At the r2SCAN meta-GGA level, MnCoSb (P63/mmc) (no spin) shows a computed Eg of 0.00 eV. At the r2SCAN+DMFT at 600 K with a fixed double counting, paramagnetic level, BaCo2Ge2 (#139) shows a DMFT-calculated electronic gap of the paramagnet of 0.0 eV, a mass renormalisation factor within DMFT of 1.35, a Sommerfeld coefficient γ per formula unit from DMFT of 10.0 mJ/(mol K²), a largest single-axis instantaneous local moment from dynamical mean-field theory of 1.41 Bohr magnetons and a largest long-time local moment (z component, paramagnetic DMFT) of 0.18 Bohr magnetons.